A (10-10)-oriented surface of wurtzite HgTe (4.0 Å film) was studied in PBEsol+D3, where its surface formation energy equals 0.4 J/m^2.

A (0 0 1)-oriented surface of GeSiO4 (space group P21) (14.1 Å film) was studied in GGA-PBEsol, where its surface formation energy equals 1.6 J/m^2.

The (010) surface of WP2 (space group Cmc21) (22.4 Å film) was studied in PET-MAD-S 1.6 (machine-learned potential), where its surface formation energy equals 1.4 J/m^2.

Within GGA-PBE, the (100) surface of AgCuAu2Sn2 (space group Immm) (6.1 Å film) is found to have a surface formation energy of 0.6 J/m^2.

Within GGA-PBEsol, a (0 0 1)-oriented surface of SrPtIn2 (space group Cmcm) (7.9 Å film) is found to have a surface formation energy of 1.0 J/m^2.

Within GGA-PBEsol, a (1 0 0)-oriented surface of BiCuSeO (space group P4/nmm) (4.0 Å film) (remark: doubtful: it includes the strain energy of another functional's geometry) is found to have a surface formation energy of 0.6 J/m^2.

A (1 0 0)-oriented surface of orthorhombic MgGeN2 (11.0 Å film) was studied in SevenNet-0 (machine-learned potential), where its surface formation energy equals 1.6 J/m^2.

A (11-20)-oriented surface of Al2PAs (space group R3m) (7.9 Å film) was studied in PBE+D3(BJ) (remark: doubtful: it includes the strain energy of another functional's geometry), where its surface formation energy equals 1.1 J/m^2.